Calculated properties

optB86b-vdW on r2SCAN geometries predicts that vacancy-assisted Hf migration in NiSi in Pnma (Ni-substitutional, in a pair with V_Ni, axes chosen so that c > a > b) (remark: not checked against measurements; an upper bound; activation energies built on it missed their lab check) has a diffusion barrier along [010] of 2.03 eV, an in-plane (001) migration barrier, upper bound of 2.78 eV, an Em (3D), upper bound of 2.78 eV and a highest transition-state energy among the impurity hops, referenced to the ground-state impurity–vacancy complex of 0.69 eV.
PBE0-D3(BJ)/SMD//B3LYP-D4 predicts that the aqueous TaO(OH)2-OTaO(OH)2 + F⁻ reaction (Ta–O cleavage, Ta2O5 cluster model) (extra explicit waters: 2, etchant: 1 M, path: new group binds to the metal first) (remark: this method missed its lab check; in ωB97M-V/SMD it lies below a neighboring minimum, so is no barrier from that side; includes the metal's uptake of water; the metal may hold too few waters; forms with a further bridge, which can be much lower, were left out) has a Gibbs energy of the Ta–O cleavage transition state (TS2) at 25 °C measured from the reactants at infinite separation of -39.8 kJ/mol.
PBEsol on r2SCAN geometries predicts that vacancy-assisted Au migration in NbN in P-6m2 (N-site substitutional–vacancy pair, vacancy also on the N site) (remark: not checked against measurements; the host rearranges differently round the pair and the lone vacancy) has a vacancy–solute binding energy, positive for attraction of 0.96 eV.
r2SCAN+rVV10 predicts that perovskite BaTiO3:Sc,Nb (1 Sc_Ti + 1 Nb_Ti per 8 f.u.) (lowest-energy configuration found, relaxed to zero stress, space group Cm) (remark: not checked against measurements) has an average Sc–ligand bond length of 2.104 Å, a minimum Sc bond distance d_min of 2.095 Å, an effective CN of Sc atoms of 6, a maximum deviation of scandium from its ideal crystallographic position of 0.05 Å and a maximum deviation of oxygen from its ideal crystallographic position of 0.11 Å.
r2SCAN-D4//ωB97X-D3(BJ) predicts that the gas-phase ligand exchange TiH(N(CH3)2)2Cl + SiH4 → TiH2(N(CH3)2)2 + SiH3Cl (remark: not checked against measurements; a lower saddle may exist; one step's saddle wasn't found in DFT) has a TS enthalpy at 298 K relative to separated reactants (singlet pathway, step 1 of 2) of 110.9 kJ/mol.
r2SCAN on HSE06 geometries gives B on N's site next to a vacancy of N in h-BN in P63/mmc (at the measured lattice, charge 0, spin 1/2, about Cs symmetry, nucleus: B with 2 N at 1.44 to 1.47 Å and 1 B at 1.63 Å, 1.63 Å from the atom with the most spin) a ¹¹B quadrupolar coupling constant CQ of 4.40 MHz and an integrated spin magnetization in the atom's Voronoi volume of 0.056 electrons.
ωB97M-V//ωB97X-D3(BJ) predicts that the gas-phase ion-pair formation e⁻ + W(CO)5(PMe3) → W(CO)4(PMe3)⁻ + CO⁺ + e⁻ (remark: not checked against measurements) has a reaction threshold energy from thermochemistry at 0 K of 14.63 eV.
DD-PBE0 on HSE06 geometries gives the point defect Ir_Ga in hexagonal GaN (charge +1, spin 1/2, about Cs symmetry, nucleus: Ir with 4 N at 1.97 to 2.00 Å, part of the defect and with the most spin) (remark: transition-metal guests' couplings missed their lab check; much of the isotropic part may be the PAW potential's error; the PAW potential made test molecules' isotropic parts too large; the orbital term is left out, and may be large; the isotropic part lacks core polarization) a ¹⁹³Ir isotropic hyperfine parameter a of -66.2 MHz.
HSE06-D3(BJ)//r2SCAN+rVV10 predicts that the reaction Co* + Ga(CH3)3(g) → [1 Ga in Co's place, with 1 CH3 adsorbed]* + Co(CH3)2(g) at a top Co atom (originally bonded to 5 O) on bare CoO(100) surface (cell area 1.42 nm²) (remark: not checked against measurements) has a reaction energy for the conversion step of 1.59 eV.
r²SCAN predicts that B on Si's site next to O on C's site in 4H-SiC in P63mc (4H polytype, charge +1, Cs symmetry, atom: the defect's O, with 3 Si as neighbours) has a single-atom spring constant k_max along the stiffest direction with all other atoms clamped of 15.2 eV/Å², an on-site IFC (intermediate axis, other atoms fixed) of 14.5 eV/Å² and an on-site IFC (softest axis, other atoms fixed) of 9.34 eV/Å².
r2SCAN molecular dynamics predicts that a recoiling As atom in GaAs in F-43m (bonded to 4 Ga, 144-atom cell at 0 K, kicked about 3° off [110], 33° from pointing at a bonded neighbour, on a line that passes 0.2 Å from the As atom 4.0 Å ahead) has a maximum kinetic energy of any atom other than the PKA at a recoil energy of 18.8 eV of 4.8 eV.
harmonic transition-state theory on rev-vdW-DF2 gives the reaction Al(CH3)3* → Al(CH3)2* + CH3* on Al/Ni-terminated NiAl(110) precovered with 3.0 (EtCp) per nm² (A = 1.64 nm²) (remark: this method missed its lab check on clean surfaces' barriers; the saddle has no imaginary mode on a rigid slab; the layer rearranges into a higher form than its reference, and a lower one may exist; any barrier to entering the layer is left out) a log10 of the reactive sticking coefficient at 300 °C, neglecting site blocking by the layer of -7.6.
r2SCAN+rVV10 predicts that a surface In atom (bonded to 4 O, and to 2 F of the adsorbate; 1.1 Å below the adsorbate-free surface's top heavy atom; one of 2 alike) beside reacted MoF6 (split into F5MoO (with O from the slab, on In) and F (on In)) on bixbyite-phase In2O3 (111) surface after fluorination (3.4 × 10¹⁴ bridging F atoms/cm²) (surface concentration Γ = 0.56 nm⁻²) (remark: other products may be lower) has a min. In-O bond distance of 2.11 Å, a d_max(In–O) of 2.33 Å, a shortest In–F_ads bond distance of 2.12 Å and a longest surface–adsorbate In–F bond of 2.30 Å.
r²SCAN gives the C_As–H_i center in CuAu-type GaInAs2 (In and Ga in alternate (001) planes (the real alloy is mostly random), charge 0, Cs symmetry, atom: the defect's H, with 1 C as neighbours) (remark: the structure may be metastable in r2SCAN) an Einstein frequency along the stiffest axis (all other atoms fixed) of 2749 1/cm, a second-highest vibrational wavenumber from the single-atom partial Hessian (all other atoms frozen) of 784 1/cm and an Einstein-oscillator wavenumber ν̃_E for one atom vibrating along its axis of smallest force constant in an otherwise rigid lattice of 705 1/cm.
DD-PBE0 on HSE06 geometries predicts that the Al_Zr–Ta_Hf center in ZrHfO4 in Pc (polar orthorhombic phase, Hf and Zr in alternate (001) planes, charge +1, spin 1/2, about C1 symmetry, nucleus: Ta with 7 O at 1.93 to 2.22 Å, part of the defect, 3.25 Å from the atom with the most spin) (remark: transition-metal guests' couplings missed their lab check; a lower, rearranged state exists; the PAW potential made test molecules' isotropic parts too large; the isotropic part lacks core polarization) has an isotropic hyperfine coupling constant of ¹⁸¹Ta of -4.15 MHz.
r2SCAN+rVV10 on rev-vdW-DF2 geometries gives an ordered monolayer of the alkyne C12H5F17 (Ge-H* + R-C≡CH → Ge-CH=CHR*, R = 1H,1H,2H,2H-perfluorodecyl) on H-terminated Ge(111) (one H per surface Ge atom) (2.89 molecules per square nanometre, with 2 in the computational cell) (remark: not checked against measurements) a grafting energy per molecule from the vapour onto the ungrafted surface (favourable when negative) of -2.83 eV.